{"formula": "RhIrO4", "sg": "Cmmm, no. 65", "case": "Li at an interstitial site (Li_i)", "xc": "r2SCAN", "Li–host binding energy for a single guest atom [eV]": 1.96, "insertion voltage V_ins (one Li atom added) [V]": 1.96, "volume occupied by a single inserted Li atom [Å³]": 5.6, "change in total magnetization of the cell upon insertion of one Li atom [μB]": 0.87}